Simulation summary

We ran r2SCAN+U on Rb2CeMnO4 (P2/m) and found that its elastic constant (C11) is 136 GPa, its elastic constant (C12) is 70.8 GPa, its elastic constant (C13) is 38.4 GPa, its elastic constant (C22) is 148 GPa, its elastic constant (C23) is 41.8 GPa and its elastic constant (C33) is 154 GPa.